β-silicon nitride, Os-on-Si substitution (OsSi), charge -1, spin 1/2, about Cs symmetry, nucleus: Os with 5 N at 1.89 to 2.46 Å, part of the defect and with the most spin / PBEsol on HSE06 geometries (remark: transition-metal guests' couplings missed their lab check; the orbital term is left out, and may be large; the isotropic part lacks core polarization) / ¹⁸⁹Os anisotropic hyperfine parameter b (A_∥ = a + 2b): 77.1 MHz
2H-aluminum nitride, Os-on-Al substitution (OsAl), charge 0, spin 1/2, about Cs symmetry, nucleus: Os with 4 N at 2.00 to 2.14 Å, part of the defect and with the most spin / PBEsol on HSE06 geometries (remark: transition-metal guests' couplings missed their lab check; the orbital term is left out, and may be large; the isotropic part lacks core polarization) / ¹⁸⁹Os anisotropic hyperfine parameter b (A_∥ = a + 2b): 80.3 MHz